DFT results

orthorhombic Mg6AgSn5 (space group No. 65) was studied in DFT (r2SCAN), where its electrons per atom (filled shells, Ag 4d) equals 9.9, its band centre from the Fermi level (filled shells, Ag 4d) equals -5.33 eV, its electrons per atom (filled shells, Sn 5s) equals 1.8, its band centre from the Fermi level (filled shells, Sn 5s) equals -7.25 eV, its electrons per atom (filled shells, Sn 5p) equals 3.5 and its band centre from the Fermi level (filled shells, Sn 5p) equals -2.99 eV.
Within r2SCAN+rVV10, monoclinic K2MnSb2Se6 (space group No. 12) is found to have a formation energy of -0.71 eV/atom.
hexagonal La10Si8N3 (space group No. 189) was studied in DFT (r2SCAN), where its reflectance (450 nm) equals 42 %, its reflectance (550 nm) equals 41 %, its reflectance (633 nm) equals 45 % and its reflectance (650 nm) equals 45 %.
Within DFT (r2SCAN), monoclinic Mg3Au4Al2 (space group No. 12) is found to have an electrons per atom (filled shells, Au 5d) of 9.7, a band centre from the Fermi level (filled shells, Au 5d) of -5.37 eV, an electrons per atom (filled shells, Al 3p) of 2.8 and a band centre from the Fermi level (filled shells, Al 3p) of -3.79 eV.